Calculations on aqueous acid attack by H3O⁺ on cluster-modeled low-k organosilicate (Si(CH3)2(OH)-OH) with hydrolytic Si-O bond rupture (3 further explicit waters, etchant at 1 mol/L, associative path) with ωB97M-V/SMD//B3LYP-D4 (remark: this method missed its lab check; probably too high, as the hydronium must stay beside the bond) yield a ΔG‡ at 25 °C (maximum rise in G from the reactants or any prior minimum) of 73.8 kJ mol⁻¹, a log10 of the Eyring rate constant per bond (s⁻¹) at 25 °C and 1 M etchant of -0.1 and a log k2 (Eyring, per bond, k2 in M⁻¹ s⁻¹, 25 °C, infinite dilution) of -0.1. Calculations on Si–C bond cleavage by aqueous HF2⁻ in the low-k organosilicate cluster model Si(OH)3-CH3 (4 further explicit waters, etchant at 1 mol/L, an alternative to the lowest path found, direct path with no adduct) with ωB97M-V/C-PCM//B3LYP-D4 (remark: this method missed its lab check) yield a ΔG‡ at 25 °C (maximum rise in G from the reactants or any prior minimum) of 164.6 kJ mol⁻¹. With PBE0-D3(BJ)/SMD//B3LYP-D4, we obtain for the aqueous hydrolysis of the Si–N bond in the silicon nitride cluster model Si(NHSiH3)2F–NHSiH3, assisted by acetic acid (3 further explicit waters, etchant at 1 mol/L, an alternative to the lowest path found, associative path) (remark: this method missed its lab check; ωB97M-V's Si-N barriers are far below those from measured etch rates) a ΔG‡ at 25 °C (maximum rise in G from the reactants or any prior minimum) of 51.2 kJ mol⁻¹. With LC-ωPBE-D3(BJ)/SMD//B3LYP-D4, we obtain for the reaction in water in which H2O2, acting with the F⁻ anion, oxidizes the Si–Ge bond of Si(OH)3-GeH3 (a molecular model of SiGe) (3 further explicit waters, etchant at 1 mol/L, its parts already together, multistep oxidation) (remark: this method missed its lab check; ωB97M-V's barriers for Ge and SiGe are far above those from measured etch rates) a ΔG‡ at 25 °C (maximum rise in G from the reactants or any prior minimum) of 87.6 kJ mol⁻¹ and a log10 of the per-bond transition state theory rate in s⁻¹ at 25 °C with 1 M preformed etchant complex of -2.5. Calculations on Ga–N bond cleavage in GaCl2(H2O)-NH2 (a cluster model of GaN) by HF in aqueous solution (3 further explicit waters, etchant at 1 mol/L, a path on which the metal first binds the new group) with LC-ωPBE-D3(BJ)/SMD//B3LYP-D4 (remark: this method missed its lab check; the metal has fewer neighbors than in many solids, so may react far more easily than its film; the metal may hold too few waters; ωB97M-V's barriers on metals are below measured ones) yield a ΔG‡ at 25 °C (maximum rise in G from the reactants or any prior minimum) of 48.2 kJ mol⁻¹ and a log10 of the Eyring rate constant per bond (s⁻¹) at 25 °C and 1 M etchant of 4.4. With PBE0-D3(BJ)/SMD//B3LYP-D4, we obtain for the aqueous oxidation of the Si-Si bond of Si(OH)-Si at a corner of a ten-atom cage cut from silicon and capped with H, as on a (111) face (a cluster model of silicon) by H2O2 with HCl (3 further explicit waters, etchant at 1 mol/L, its parts already together, an alternative to the lowest path found, one-step oxidation) (remark: this method missed its lab check) a ΔG‡ at 25 °C (maximum rise in G from the reactants or any prior minimum) of 115.2 kJ mol⁻¹. Calculations on the Si-N cleavage reaction in the SiN_x wet etch by aqueous HF (model cluster SiF3-N(SiH3)2) (1 further explicit water, etchant at 1 mol/L, associative path) with ωB97M-V/C-PCM//B3LYP-D4 (remark: this method missed its lab check; ωB97M-V's Si-N barriers are far below those from measured etch rates) yield a ΔG‡ at 25 °C (maximum rise in G from the reactants or any prior minimum) of 78.7 kJ mol⁻¹ and a log10 of the Eyring rate constant per bond (s⁻¹) at 25 °C and 1 M etchant of -1.0. With PBE0-D3(BJ)/SMD//B3LYP-D4, we obtain for the reaction of the SiGe model cluster SiH(GeH3)2-GeH3 with OH⁻ and N(CH3)4⁺ in water that breaks the Si–Ge bond (3 further explicit waters, etchant at 1 mol/L, its parts already together, associative path) (remark: this method missed its lab check; ωB97M-V's barriers for Ge and SiGe are far above those from measured etch rates) a ΔG‡ at 25 °C (maximum rise in G from the reactants or any prior minimum) of 52.1 kJ mol⁻¹ and a log10 of the per-bond transition state theory rate in s⁻¹ at 25 °C with 1 M preformed etchant complex of 3.7. With LC-ωPBE-D3(BJ)/SMD//B3LYP-D4, we obtain for the aqueous oxidation of the Si-Sb bond of SiF3-SbH2 (a cluster model of antimony-doped silicon) by peracetic acid (3 further explicit waters, etchant at 1 mol/L, multistep oxidation) (remark: this method missed its lab check) a ΔG‡ at 25 °C (maximum rise in G from the reactants or any prior minimum) of 60.7 kJ mol⁻¹ and a log10 of the Eyring rate constant per bond (s⁻¹) at 25 °C and 1 M etchant of 2.2. With ωB97M-V/C-PCM//B3LYP-D4, we obtain for the aqueous cleavage of the Si-H bond of Si(OH)-H on an edge of a ten-atom cage cut from silicon and capped with H, as on a (100) face (a cluster model of silicon) by OH⁻ with N(CH3)4⁺ (3 further explicit waters, etchant at 1 mol/L, its parts already together, an alternative to the lowest path found, associative path) (remark: this method missed its lab check) a ΔG‡ at 25 °C (maximum rise in G from the reactants or any prior minimum) of 57.2 kJ mol⁻¹. Calculations on the wet-etch step in which aqueous HF2⁻ breaks the Mo-O bond of the MoO3 cluster model MoO2(OH)-OMoO2OH (4 further explicit waters, etchant at 1 mol/L, a path on which the metal first binds the new group) with PBE0-D3(BJ)/SMD//B3LYP-D4 (remark: this method missed its lab check; the metal has fewer neighbors than in many solids, so may react far more easily than its film; the metal may hold too few waters; ωB97M-V's barriers on metals are below measured ones; forms with a further bridge, which can be much lower, were left out) yield a ΔG‡ at 25 °C (maximum rise in G from the reactants or any prior minimum) of 27.5 kJ mol⁻¹ and a log10 of the Eyring rate constant per bond (s⁻¹) at 25 °C and 1 M etchant of 8.0. With PBE0-D3(BJ)/SMD//B3LYP-D4, we obtain for the rupture of the Si–N linkage of Si(OH)F2-NHSiH3, a molecular model of silicon nitride, by HF together with H3PO4 in aqueous medium (3 further explicit waters, etchant at 1 mol/L, its parts already together, an alternative to the lowest path found, associative path) (remark: this method missed its lab check; rough, as a constrained structure stands in for a saddle; ωB97M-V's Si-N barriers are far below those from measured etch rates) a ΔG‡ at 25 °C (maximum rise in G from the reactants or any prior minimum) of 42.2 kJ mol⁻¹. Calculations on Cd–Se bond cleavage in Cd(OH)(H2O)2-SeH (a cluster model of CdSe) by H3PO4 in aqueous solution (3 further explicit waters, etchant at 1 mol/L, direct path with no adduct) with ωB97M-V/C-PCM//B3LYP-D4 (remark: this method missed its lab check; the metal has fewer neighbors than in many solids, so may react far more easily than its film; the metal may hold too few waters; ωB97M-V's barriers on metals are below measured ones) yield a Gibbs energy of activation at 25 °C taken as the largest increase from the reactants or any preceding minimum on or off the reaction path of 49.2 kJ mol⁻¹ and a log10 of the Eyring rate constant per bond (s⁻¹) at 25 °C and 1 M etchant of 4.2. Calculations on aqueous hydrolytic cleavage of the Si–Si bond of SiH3–SiH3 by water, a molecular cluster model of silicon (1 further explicit water, in pure water, direct path with no adduct) with DLPNO-CCSD(T)/CBS//B3LYP-D4 plus ωB97M-V/SMD solvation (remark: this method missed its lab check) yield a ΔG‡ at 25 °C (maximum rise in G from the reactants or any prior minimum) of 167.2 kJ mol⁻¹ and a per-bond log10 TST rate (rate in s⁻¹) in water alone at T = 25 °C of -16.5. Calculations on the aqueous cleavage of the Sc-N bond of ScCl2(H2O)-NHSc(OH)2(H2O) (a cluster model of ScN) by H2O2 (keeping its O-O bond) (3 further explicit waters, etchant at 1 mol/L, an alternative to the lowest path found, a path on which the metal first binds the new group) with ωB97M-V/C-PCM//B3LYP-D4 (remark: this method missed its lab check; the metal has fewer neighbors than in many solids, so may react far more easily than its film; the metal may hold too few waters; ωB97M-V's barriers on metals are below measured ones; forms with a further bridge, which can be much lower, were left out) yield a ΔG‡ at 25 °C (maximum rise in G from the reactants or any prior minimum) of 71.3 kJ mol⁻¹. Calculations on the Ge-Ge bond of the germanium cluster model GeH(GeH3)2-GeH3 undergoing oxidation by H2O2 plus NH3 in aqueous solution (3 further explicit waters, etchant at 1 mol/L, its parts already together, one-step oxidation) with ωB97M-V/SMD//B3LYP-D4 (remark: this method missed its lab check; ωB97M-V's barriers for Ge and SiGe are far above those from measured etch rates) yield a ΔG‡ at 25 °C (maximum rise in G from the reactants or any prior minimum) of 145.4 kJ mol⁻¹ and a log10 of the per-bond transition state theory rate in s⁻¹ at 25 °C with 1 M preformed etchant complex of -12.7. With DLPNO-CCSD(T)/CBS//B3LYP-D4 plus ωB97M-V/SMD solvation, we obtain for the wet-etch step in which aqueous OH⁻ breaks the Si-N bond of the SiCN cluster model SiF3-N(CH3)2 (3 further explicit waters, etchant at 1 mol/L, associative path) (remark: this method missed its lab check; ωB97M-V's Si-N barriers are far below those from measured etch rates) a ΔG‡ at 25 °C (maximum rise in G from the reactants or any prior minimum) of 49.3 kJ mol⁻¹ and a log10 of the Eyring rate constant per bond (s⁻¹) at 25 °C and 1 M etchant of 4.2. With LC-ωPBE-D3(BJ)/SMD//B3LYP-D4, we obtain for the oxidative attack of HO2⁻ on the Si–Si bond of the SiF3–SiH2OH cluster model of Si in water (3 further explicit waters, etchant at 1 mol/L, multistep oxidation) (remark: this method missed its lab check) a Gibbs energy of activation at 25 °C taken as the largest increase from the reactants or any preceding minimum on or off the reaction path of 63.9 kJ mol⁻¹ and a log10 of the Eyring rate constant per bond (s⁻¹) at 25 °C and 1 M etchant of 1.6. Calculations on rupture of the Si-O bond in Si(OH)3-OC2H5, a deposited SiO2 cluster model, by HF (aq) (3 further explicit waters, etchant at 1 mol/L, associative path) with ωB97M-V/SMD//B3LYP-D4 (remark: this method missed its lab check) yield a ΔG‡ at 25 °C (maximum rise in G from the reactants or any prior minimum) of 65.4 kJ mol⁻¹, a log10 of the Eyring rate constant per bond (s⁻¹) at 25 °C and 1 M etchant of 1.3 and a log k2 (Eyring, per bond, k2 in M⁻¹ s⁻¹, 25 °C, infinite dilution) of 1.3. Calculations on Ga–P bond cleavage in Ga(OH)2(H2O)-PH2 (a cluster model of GaP) by HF in aqueous solution (3 further explicit waters, etchant at 1 mol/L, direct path with no adduct) with PBE0-D3(BJ)/SMD//B3LYP-D4 (remark: this method missed its lab check; the metal has fewer neighbors than in many solids, so may react far more easily than its film; the metal may hold too few waters; ωB97M-V's barriers on metals are below measured ones) yield a Gibbs energy of activation at 25 °C taken as the largest increase from the reactants or any preceding minimum on or off the reaction path of 73.0 kJ mol⁻¹ and a log10 of the Eyring rate constant per bond (s⁻¹) at 25 °C and 1 M etchant of 0.0. With r2SCAN-D4/SMD//B3LYP-D4, we obtain for the Si(OH)3-OSi(NH2)3 + HF2⁻ reaction in water (Si–O cleavage, silicon oxynitride cluster model) (3 further explicit waters, etchant at 1 mol/L, associative path) (remark: this method missed its lab check) a ΔG‡ at 25 °C (maximum rise in G from the reactants or any prior minimum) of 46.7 kJ mol⁻¹ and a log10 of the Eyring rate constant per bond (s⁻¹) at 25 °C and 1 M etchant of 4.6. Calculations on the aqueous cleavage of the Si-Si bond of Si(SiH3)2(OH)-SiH3 (a cluster model of silicon) by OH⁻ (no further explicit waters, etchant at 1 mol/L, associative path) with DLPNO-CCSD(T)/CBS//B3LYP-D4 plus ωB97M-V/SMD solvation (remark: this method missed its lab check; with so few waters the barrier may be far off) yield a ΔG‡ at 25 °C (maximum rise in G from the reactants or any prior minimum) of 66.3 kJ mol⁻¹ and a log10 of the Eyring rate constant per bond (s⁻¹) at 25 °C and 1 M etchant of 1.2. Calculations on NH2O⁻ attack on the Si–H bond of Si(OH)-H at an edge site of a 10-atom Si cage cluster terminated with H as on Si(100), in aqueous solution (3 further explicit waters, etchant at 1 mol/L, associative path) with LC-ωPBE-D3(BJ)/SMD//B3LYP-D4 (remark: this method missed its lab check) yield a ΔG‡ at 25 °C (maximum rise in G from the reactants or any prior minimum) of 52.4 kJ mol⁻¹ and a log10 of the Eyring rate constant per bond (s⁻¹) at 25 °C and 1 M etchant of 3.6. Calculations on the wet-etch step in which aqueous HF2⁻ breaks the Al-N bond of the AlN cluster model Al(OH)2(H2O)-NHAl(OH)2(H2O) (3 further explicit waters, etchant at 1 mol/L, a path on which the metal first binds the new group) with DLPNO-CCSD(T)/CBS//B3LYP-D4 plus ωB97M-V/SMD solvation (remark: this method missed its lab check; the metal has fewer neighbors than in many solids, so may react far more easily than its film; the metal may hold too few waters; ωB97M-V's barriers on metals are below measured ones; forms with a further bridge, which can be much lower, were left out) yield a ΔG‡ at 25 °C (maximum rise in G from the reactants or any prior minimum) of 40.5 kJ mol⁻¹ and a log10 of the Eyring rate constant per bond (s⁻¹) at 25 °C and 1 M etchant of 5.7. Calculations on the aqueous oxidation of the Ge-Si bond of GeH(SiH3)2-SiH3 (a cluster model of SiGe) by H2O2 with F⁻ (3 further explicit waters, etchant at 1 mol/L, its parts already together, a second alternative to the lowest path found, multistep oxidation) with PBE0-D3(BJ)/SMD//B3LYP-D4 (remark: this method missed its lab check; ωB97M-V's barriers for Ge and SiGe are far above those from measured etch rates) yield a ΔG‡ at 25 °C (maximum rise in G from the reactants or any prior minimum) of 88.5 kJ mol⁻¹. With ωB97M-V/SMD//B3LYP-D4, we obtain for Al–N bond cleavage in Al(OH)2(H2O)-NH2 (a cluster model of AlN) by HBr in aqueous solution (3 further explicit waters, etchant at 1 mol/L, its parts already together, a path on which the metal first binds the new group) (remark: this method missed its lab check; the metal has fewer neighbors than in many solids, so may react far more easily than its film; the metal may hold too few waters; ωB97M-V's barriers on metals are below measured ones) a ΔG‡ at 25 °C (maximum rise in G from the reactants or any prior minimum) of 55.9 kJ mol⁻¹ and a log10 of the per-bond transition state theory rate in s⁻¹ at 25 °C with 1 M preformed etchant complex of 3.0. Calculations on the aqueous cleavage of the Si-H bond of Si(OSiH3)(SiH3)2-H (a cluster model of silicon's native oxide) by acid hydrolysis with H3O⁺ (3 further explicit waters, etchant at 1 mol/L, an alternative to the lowest path found, associative path) with r2SCAN-D4/SMD//B3LYP-D4 (remark: this method missed its lab check; a structure keeps a stray imaginary mode; probably too high, as the hydronium must stay beside the bond) yield a ΔG‡ at 25 °C (maximum rise in G from the reactants or any prior minimum) of 124.5 kJ mol⁻¹. Calculations on aqueous cleavage of the Ge-O bond in Ge(GeH3)(OH)2-OGeH3 (cluster model of germanium's native oxide) by HF2⁻ (3 further explicit waters, etchant at 1 mol/L, associative path) with LC-ωPBE-D3(BJ)/SMD//B3LYP-D4 (remark: this method missed its lab check) yield a ΔG‡ at 25 °C (maximum rise in G from the reactants or any prior minimum) of 49.9 kJ mol⁻¹ and a log10 of the Eyring rate constant per bond (s⁻¹) at 25 °C and 1 M etchant of 4.1. With r2SCAN-D4/SMD//B3LYP-D4, we obtain for the aqueous oxidation of the Si-Si bond of Si(OH)3-Si(SiH3)(GeH3)2 (a cluster model of SiGe) by peracetic acid (3 further explicit waters, etchant at 1 mol/L, multistep oxidation) (remark: this method missed its lab check) a ΔG‡ at 25 °C (maximum rise in G from the reactants or any prior minimum) of 65.2 kJ mol⁻¹ and a log10 of the Eyring rate constant per bond (s⁻¹) at 25 °C and 1 M etchant of 1.4. With ωB97M-V/C-PCM//B3LYP-D4, we obtain for the wet-etch step in which aqueous NH2O⁻ breaks the Si-H bond of SiGe (modeled as the cluster SiH(GeH3)2-H) (3 further explicit waters, etchant at 1 mol/L, associative path) (remark: this method missed its lab check) a ΔG‡ at 25 °C (maximum rise in G from the reactants or any prior minimum) of 75.1 kJ mol⁻¹ and a log10 of the Eyring rate constant per bond (s⁻¹) at 25 °C and 1 M etchant of -0.4. With r2SCAN-D4/SMD//B3LYP-D4, we obtain for the aqueous cleavage of the Ge-Ge bond of Ge(OH)-Ge at a corner of a ten-atom cage cut from germanium and capped with H, as on a (111) face (a cluster model of germanium) by water (3 further explicit waters, in pure water, an alternative to the lowest path found, direct path with no adduct) (remark: this method missed its lab check; rough, as a constrained structure stands in for a saddle; ωB97M-V's barriers for Ge and SiGe are far above those from measured etch rates) a ΔG‡ at 25 °C (maximum rise in G from the reactants or any prior minimum) of 135.2 kJ mol⁻¹. With r2SCAN-D4/SMD//B3LYP-D4, we obtain for the aqueous reaction Si(OH)3-OH + H3PO4 (Si-O bond cleavage) (2 further explicit waters, etchant at 1 mol/L, associative path) (remark: this method missed its lab check) a ΔG‡ at 25 °C (maximum rise in G from the reactants or any prior minimum) of 44.7 kJ mol⁻¹ and a log10 of the Eyring rate constant per bond (s⁻¹) at 25 °C and 1 M etchant of 5.0.